Calculated properties

| Formula | Symmetry | System | Theory | Mean isomer shift against Ir metal [mm/s] |
|---|---|---|---|---|
| Ga2 Ir7 Sr3 | R-3m | 193Ir Mössbauer spectrum | r2SCAN | 0.71 |